Computed values

Formula, Symmetry, System, Method, Remark, Surface energy [J/m²]
chalcopyrite CuTlSe2, -, "(110)-oriented surface, film thickness 8.3 Å", PBEsol, -, 0.36
Li2ZnSi3, P3m1, "(11-20) surface, 8.1 Å film", PBEsol, doubtful: it includes the strain energy of another functional's geometry, 1.01
HfFeSe, F-43m, "(110)-oriented surface, film thickness 6.1 Å", PET-OMAD-S (machine-learned potential), -, 1.34
Ga4AlP2As3, R3m, "(11-20)-oriented surface, film thickness 5.9 Å", LDA, -, 0.93